Calculated properties

Task: estimate the RPA@PBEsol result for Co2CuAl in P4/mmm (remark: doubtful: it includes the strain energy of another functional's geometry).
Answer: ΔE$_f$ -0.11 eV per atom

Q: What does PBEsol give for triclinic Cu$_2$PbSr$_3$O$_6$ in P$\bar{1}$ (P-1 order with 44% unlike pairs)?
A: The ΔE$_f$ is -1.85 eV per atom.